crystal & space group & case & functional & remark & result \\
\hline
β-phase Si$_{3}$N$_{4}$ (0001) surface functionalized with NH$_{2}$ at 6.0 groups/nm² and NH at 6.0 groups/nm² & - & etch step (*N)2(*NH)SiCl + HF(g) → (*N)2SiClF···*NH2 (HF adding across the Si-N back bond (to *NH)), 1.50 nm² supercell & RPBE//r2SCAN+rVV10 & not checked against measurements & pre-reaction adsorption energy (negative = favorable) -0.42 eV; reaction energy from separated reactants to product 0.78 eV; ΔE$_{rxn}$ (separated reactants → product, best site found) 0.72 eV \\
parallel bilayer of MoSi2N4 midway between AbBcBbA BcCaCcB and AbBcBbA CaAbAaC stacking & - & stacking listed bottom to top, anions in uppercase, symmetric dual-gate doping, electronic temperature 300 K, fixed atomic positions & LDA & not checked against measurements & electronic free energy relative to AbBcBbA BcCaCcB stacking with 3×10¹³ holes per cm² 9.84 meV per unit cell; electronic free energy relative to AbBcBbA BcCaCcB stacking with 1×10¹³ holes per cm² 9.89 meV per unit cell; electronic free energy relative to AbBcBbA BcCaCcB stacking with 0.3×10¹³ holes per cm² 9.82 meV per unit cell; electronic free energy relative to AbBcBbA BcCaCcB stacking with no carriers 9.75 meV per unit cell; electronic free energy relative to AbBcBbA BcCaCcB stacking with 0.3×10¹³ electrons per cm² 9.82 meV per unit cell; electronic free energy relative to AbBcBbA BcCaCcB stacking with 1×10¹³ electrons per cm² 9.85 meV per unit cell \\
gas-phase dissociation TeCl(OMe)⁺ → Te(OMe) + Cl⁺ & - & - & ωB97M-V//ωB97X-D3(BJ) & not checked against measurements & reaction energy for dissociation at 0 K 7.36 eV \\
oxygen vacancy with incorporated nitrogen near the interface between amorphous Al$_{2}$O$_{3}$ and the amorphous InGa$_{3}$Zn$_{2}$O$_{8}$ beneath it & - & at a depth of 4.9 Å in amorphous InGa$_{3}$Zn$_{2}$O$_{8}$ from interface 1 & HISS & one site in one model; the same calculation in HSE06 missed its lab check & (+1/0) charge transition level above the a-InGa$_{3}$Zn$_{2}$O$_{8}$ VBM 2.39 eV \\
O–O bond breaking (O$_{2}$* → 2 O*) on Ir(111) at an acac precoverage of 1.9 per nm² & - & 1.61 nm² cell, acac: acetylacetonate & optB88-vdW//rev-vdW-DF2 & the same calculation in rev-vdW-DF2 missed its lab check on clean surfaces' barriers; the barrier may be too high, as the path starts above the reactants' lowest state & reverse reaction barrier with respect to separately adsorbed products 2.40 eV \\
the reaction CH3N(C)CH3* → CH3N(C)CH2* + H* on Co(0001) & - & - & rev-vdW-DF2 & this method missed its lab check & reaction barrier measured from the adsorbed reactant 1.19 eV \\
Br–Sr pair (neutral atoms, isolated) & - & lowest state found, referenced to the free atoms & scalar-relativistic Hartree-Fock & not checked against measurements & interaction energy ΔE$_{int}$ at 1.3 Å 62.84 eV; interaction energy ΔE$_{int}$ at 1.4 Å 44.72 eV; interaction energy ΔE$_{int}$ at 1.5 Å 31.94 eV; interaction energy ΔE$_{int}$ at 1.6 Å 22.11 eV; interaction energy ΔE$_{int}$ at 1.8 Å 9.613 eV; interaction energy ΔE$_{int}$ at 2 Å 2.853 eV \\
cubic AlP & - & - & HSE06 & - & distance between P and its 4 nearest Al neighbours 2.37 Å; stretching force constant between phosphorus and each of its 4 nearest aluminum atoms 6.5 eV/Å² \\
amorphous In-Ga-Zn-O (In:Ga:Zn = 4:1:1) & - & metal atom (of those within 4 Å) whose 1s level changes most at an O vacancy (charge +2) & HSE06 ΔSCF on r2SCAN geometries & not checked against measurements; a learned potential made the glass; most sites include a lasting rearrangement of the glass & 1σ of the In 3d CLS (N = 13 sites with In as that atom) 0.42 eV \\
O vacancy with 2 N in place of 2 O beside it near the interface of amorphous Al$_{2}$O$_{3}$ on amorphous InGaZn$_{4}$O$_{7}$ & - & at a depth of 0.2 Å in amorphous Al$_{2}$O$_{3}$ from interface 1 & HSE06 & one site in one model & spin-only total magnetic moment of the supercell, charge state +2 0.00 Bohr magnetons \\
porous organosilicate glass (SiCOH) with two methyl groups to three Si (modelled as Si27C18O45H54) & - & reaction Si-CH3 + HCl → Si-Cl + CH4 of one molecule with one Si-CH3 bond, at one 1.84 Å bond picked for a low transition state, with the attacked Si bonded to O at 1.61, O at 1.63, O at 1.63 and C at 1.84 Å, and the leaving C to 3 H and 1 Si at angles of 111°, 111° and 112° to the bond, in the product & r2SCAN+rVV10 & the glass is a bond-switching model & distance from the molecule-derived Cl to the attacked Si site 2.04 Å \\
NiSi & Pnma, orthorhombic & MnP-type, b < a < c, uniaxial tension along [010], all other stress components relaxed & PBEsol & not well converged with the k-mesh, so an early peak may not be real & true stress in tension at 1% strain 0.96 GPa; true stress in tension at 2.5% strain 2.42 GPa; true stress in tension at 5% strain 5.51 GPa; true stress in tension at 7.5% strain 8.62 GPa; true stress in tension at 10% strain 9.55 GPa; true stress in tension at 12.5% strain 10.7 GPa \\
gas-phase dissociative ionization e⁻ + TaEt → Ta⁺ + C2H5 + 2 e⁻ & - & - & ωB97M-V//ωB97X-D3(BJ) & not checked against measurements; an atom's spin-orbit lowering may be too small & thermochemical threshold at 0 K 9.97 eV \\
Al$_{3}$Ni$_{5}$ & Cmmm, orthorhombic & Ni$_{\mathrm{i}}$ center, Ni-Ni split interstitial at Ni site, oriented near ⟨010⟩, cell with a < b & r2SCAN + dilute-defect thermodynamics & not checked against measurements & effective formation energy at 300 °C in the stoichiometric crystal 3.80 eV; E$_{f}$^eff (300 °C, 0.2 at.% excess Al) 3.96 eV; E$_{f}$^eff (300 °C, 0.2 at.% excess Ni) 3.63 eV \\
Heusler Pd2ZrAl & Fm-3m & r2SCAN structure & LAK & the lattice has imaginary phonons at 295 K in one or more functionals & specific Sharvin conductance, (001) plane 0.583 ×10¹⁵ S/m²; specific Sharvin conductance, (110) plane 0.646 ×10¹⁵ S/m²; specific Sharvin conductance, (111) plane 0.689 ×10¹⁵ S/m² \\
decomposition of surface-bound RuHCl(CO)$_{3}$ to surface-bound RuCl(CO)$_{3}$ and hydrogen adatom on Ru(0001) & - & - & r2SCAN+rVV10//rev-vdW-DF2 & this method puts whole depositions too far uphill; a ligand is bound by another atom than usual & reaction energy at infinite separation of the adsorbed species -0.61 eV \\
amorphous InGaZnO$_{4}$ quenched at 3 K/ps & - & O atom (bonded to 1 In and 2 Ga; 1.71 Å from the defect) at interstitial H (charge -1; as a hydroxyl; nearest metals Ga at 2.3 Å, Ga at 2.5 Å, In at 2.7 Å, In at 2.9 Å and Ga at 2.9 Å) & r2SCAN & such values missed their lab check; a learned potential made the glass; it may ionize in a larger cell; metals trap two of the electrons, and in HSE06 such forms are almost never as stable as charge +1; includes a lasting rearrangement of the glass & ¹⁷O quadrupole coupling constant (C_Q) 4.90 MHz; asymmetry η$_{Q}$ of the quadrupole coupling tensor 0.75 \\
monoclinic (P21/c) ZrO2 with Gd on 3.12% of the cation sites and Nb on 3.12% of the cation sites & - & stress-free, one quasi-random Zr30GdNbO64 cell & LDA & not checked against measurements & shortest pseudocubic lattice parameter 5.089 Å; length of the middle pseudocubic axis 5.189 Å; max(a$_{pc}$, b$_{pc}$, c$_{pc}$) 5.239 Å \\
amorphous Si$_{2}$N$_{2}$O (1.7 NH$_{2}$/nm², 3.4 OH/nm², 3.4 NH/nm²) & - & reaction O-H* + Ge2H6 → O-GeH2(GeH3)* + H2, 1.18 nm² surface unit cell & ωB97M-V//r2SCAN+rVV10 with a CCSD(T) cluster correction & r2SCAN+rVV10 missed its lab check on barriers; its edge-sharing tetrahedra may be unusually reactive; one patch of a glass that a learned potential made; the slab has a lower form & E$_{TS}$ relative to the separated reactants 1.46 eV \\
zinc-blende Si$_{0.5}$Ge$_{0.5}$ & F$\bar{4}$3m, cubic & Mn$_{\mathrm{Si}}$ center, ordered alloy, total magnetic moment 4 μB for q = -1 and 5 μB for q = -2 & DD-r2SCAN & such values missed their lab check & E$_{em}$ for electron capture at q = -1 (vertical, if radiative) 0.30 eV; vertical photoionization energy for electron emission from charge state -2 0.46 eV; photon energy of vertical emission on hole capture at charge -2, if radiative 0.64 eV; vertical photoionization energy for hole emission from charge state -1 0.80 eV \\
single O$_{2}$ molecule in an interstitial position in amorphous 1:2 In-Ga oxide & - & void-adjacent site where it sits as triplet O$_{2}$ in charge state 0, neither O bonded to a metal & r2SCAN & a learned potential made the glass; not checked against measurements, and a related check on crystals missed; one site in one model; includes a lasting rearrangement of the glass & defect correlation energy U_eff 0.00 eV \\
amorphous In-Ga-Zn-O (In:Ga:Zn = 5:1:3) & - & In atom (bonded to 5 O; to 6 O without the defect; 2.33 Å from the defect) at an O vacancy (charge +2; the missing O was bonded to 2 In, 1 Ga and 1 Zn; nearest metals In at 2.3 Å, In at 2.3 Å, Zn at 2.5 Å, Ga at 2.9 Å and In at 3.3 Å) & HSE06 on r2SCAN geometries & such values missed their lab check, which had only other elements; a learned potential made the glass; the structure isn't a minimum in HSE06; includes a lasting rearrangement of the glass & ¹¹⁵In quadrupole coupling C_Q (eQV_zz/h) 229 MHz \\
CH$_{3}$NH$_{2}$* → CH$_{2}$NH$_{2}$* + H* on the N-terminated ε-TaN(10$\bar{1}$1) surface & - & - & optB88-vdW//rev-vdW-DF2 & the same calculation in rev-vdW-DF2 missed its lab check & reaction barrier measured from the adsorbed reactant 1.00 eV; E$_{TS}$ relative to the gas-phase reactant -0.93 eV \\
zb-GaN:Si with Si on 18.8% of cation sites and compensating cation vacancies on 6.25% & - & unstressed, disorder represented by a single Ga$_{36}$Si$_{9}$N$_{48}$ quasirandom cell & r2SCAN+rVV10 & - & effective coordination number of gallium 3.9; mean bond length around Ga 1.934 Å; effective coordination number of silicon 3.8; mean bond length around Si 1.756 Å; effective coordination number of nitrogen 3.6; mean bond length around N 1.883 Å \\
ZnO (P63mc) at a doping level of 1.2×10²¹ cm⁻³ (2.78% substitution of Zn by Zr) & - & neutral dopants in a periodic supercell, undoped r2SCAN lattice parameters, without SOC & LAK on r2SCAN geometries & not checked against measurements & height of the Fermi level above the conduction band bottom for rigid-band doping of the pure crystal to the same free-electron density 1.645 eV; D(E$_{F}$) for rigid bands of the pure host at matched electron density 3.1e+21 per eV per cm³ \\
amorphous In-Ga-Zn oxide (In:Ga:Zn = 2:1:2) & - & O vacancy (charge +1; the missing O was bonded to 1 In and 3 Zn; nearest metals Zn at 1.5 Å, Zn at 2.1 Å, In at 2.5 Å, Zn at 3.5 Å and Ga at 3.6 Å) & HSE06 on r2SCAN geometries & not checked against measurements; a learned potential made the glass; it may ionize in a larger cell; this form is never the stable one in HSE06 & RMS field spread σ$_{B}$ of the whole In, Ga and H EPR hyperfine pattern about its center of gravity 41.6 mT; overall ESR hyperfine broadening from In, Ga and H nuclei (standard deviation σ, single dominant nucleus excluded) 16.5 mT; fractional spin participation ratio in a supercell of approximately 160 atoms 0.054 \\
Si(001)-(2×1) surface terminated with hydrogen except at the reaction site & - & band of the umbrella of CH3 bonded to Si (one mode per cell) at the reacting site after the step SiH3CH3(g) → SiH2CH3* + H* (at the two atoms of one dimer (bare Ge and bare Ge)), 2.4 nm² supercell & r2SCAN+rVV10 & not checked against measurements; this method's intensities are noisy on Si and Ge, and weak ones by twofold or more; the product may have lower forms & per-cell infrared absorption intensity for light polarized normal to the surface 0.0 km/mol \\
Ti–I pair (neutral atoms, isolated) & - & lowest state found, referenced to the free atoms & scalar-relativistic r2SCAN & not checked against measurements; r2SCAN's free Ti atom has a configuration that isn't the lowest in CCSD(T) & interaction energy ΔE$_{int}$ at 1 Å 180.4 eV; interaction energy ΔE$_{int}$ at 1.1 Å 120.3 eV; interaction energy ΔE$_{int}$ at 1.2 Å 80.18 eV; interaction energy ΔE$_{int}$ at 1.3 Å 54.67 eV; interaction energy ΔE$_{int}$ at 1.4 Å 36.85 eV; interaction energy ΔE$_{int}$ at 1.5 Å 24.61 eV \\
Ti on B's site in free-standing monolayer h-BN & - & - & HSE06 & depends on the cell's size; a lower bound, as the guest's own compounds aren't counted; not checked against measurements & neutral defect formation energy under B-rich conditions, with μ_Ti referenced to hcp Ti 3.35 eV; neutral defect formation energy under N-rich conditions, with μ_Ti referenced to hcp Ti 0.68 eV \\
product complex of the gas-phase reaction Si(CH3)3(NHSi(CH3)3) + HOSiH2OSiH2OH → Si(CH3)3(OSiH2OSiH2OH) + Si(CH3)3(NH2) & - & singlet; second reactant: a molecular model of a pair of neighbouring silanols; surface modeled: silica & r2SCAN-D4//ωB97X-D3(BJ) & not checked against measurements & enthalpy minus the summed enthalpies of the isolated reactants, all at 298 K -108.0 kJ/mol \\
crystalline SiGe (F-43m) containing 6.25 P_Si impurities per hundred Si sites (1.5×10²¹ cm⁻³) & - & long-range-ordered alloy, periodic impurities in the neutral charge state, lattice vectors from r2SCAN before doping, defect point group -43m & r2SCAN & not checked against measurements & mean nearest-neighbour distance of phosphorus 2.415 Å; shift of P away from its nominal lattice site 0.00 Å; mean undoped-host bond length at the substitution site 2.402 Å \\
wurtzite-structure ZnO with an overall cation-site Mg fraction of 50% and the dopants placed only in every other basal plane & - & σ = 0, Zn$_{24}$Mg$_{24}$O$_{48}$ supercell & HSE06 & not checked against measurements & static dielectric tensor component ε$_{11}$ = ε$_{22}$ at constant strain (3 ∥ c) 6.74; c-axis static dielectric constant, strain-clamped 7.39 \\